Computed values

| compound | space group | method | result | lab value |
|---|---|---|---|---|
| orthorhombic Br$_{3}$CoLi | Ama2 | r2SCAN+U+rVV10 | intralayer electron effective mass 7.3 m_0; m$_{e}$* (DOS) 8.6 m_0; N$_{C}$ (300 K) 6.3e+20 per cm³; CB1–CB2 separation within the CBM spin channel 0.00 eV; effective mass (holes) 2.3 m_0; in-plane effective mass of holes 1.6 m_0 | - |
| CrO3 | Pnma | r2SCAN+rVV10 | energy above hull (E$_{hull}$) 64 meV/atom; cohesive energy E$_{c}$ 4.71 eV atom⁻¹; calculated density 3.06 g/cm3 | CrO3 (orthorhombic, Ama2): density = 2.81 g/cm³; CrO3 (rhombic, Ama2): cohesive energy = 4.4911 eV per atom (0 K) |
| Ba3CoRu2O9 | P-3m1 | r2SCAN+U | magnetization M 0.00 μB per atom | - |
| tetragonal AsScSe | I4/mmm | DFT-r2SCAN | 3d orbital population per Sc atom (occupied states) 1.7; 4s orbital population per As atom (occupied states) 1.7; occupied As 4s band center relative to the Fermi level -10.80 eV; 4p orbital population per As atom (occupied states) 3.5; 4p orbital population per Se atom (occupied states) 4.7; occupied Se 4p band center relative to the Fermi level -2.95 eV | - |